DFT results

r²SCAN+rVV10 predicts that Cu16 Fe1 Mg8 Sn7 Te32 (space group I-42m) has a bulk modulus of 50 GPa.

HSEsol gives As4 Ga2 Sr3 (space group C2/c) a computed band gap of 1.3 eV.

r²SCAN0 gives Ag1 Ca8 O32 Sr23 (space group P4/mmm) a formation energy of -2.9 eV per atom.

r2SCAN meta-GGA predicts that Bi2 O1 Sc4 (space group I4/mmm) has a volume of 21 Å³ per atom.

r2SCAN meta-GGA predicts that Te5 Y2 (space group P4/nmm) has a volume of 31 Å³ per atom.

the study of doping limits (r²SCAN, against HSE06's band edges) predicts that B1 Cu1 S1 Se1 (space group Cc) has a n-type doping limit below the conduction-band bottom of 1.71 eV, a p-type doping limit above the valence-band top of -0.89 eV and a lower doping limit of -0.89 eV.

HSE06 hybrid DFT predicts that Be1 Cs1 Dy1 Te3 (space group Cmcm) (remark: 4f moments left out) has a magnetic moment of 0.0 μB per atom.

HSE06, as a correction to r²SCAN predicts that the (112) surface plane of tetragonal CaTiO3 (remark: from the mean of two faces 0.3 eV apart; about 0.5 eV less on a face of like energy; the crystal distorts in a learned potential) has an electron affinity by HSE06 of 3.54 eV and an ionisation energy by HSE06 at the most stable face of 7.37 eV.

r²SCAN+rVV10 predicts that In2 Sb1 Se1 (space group I4_1/amd) has a shear modulus of 32 GPa and a Young's modulus of 82 GPa.

HSE06 hybrid DFT predicts that LaMgGa (space group P-62m) has a computed band gap of 0.0 eV.

r2SCAN meta-GGA gives the (210) surface plane of Co1 Pd1 V6 (space group Pm-3) a surface energy of 2.7 J/m².

r2SCAN meta-GGA predicts that Sr2Pd4In3 (space group Cmce) has a density of 7.97 g/cm³, an energy above competing phases of 31 meV/atom, a cohesive energy of 3.71 eV/atom and a states at Fermi level of 0.43 per eV per atom.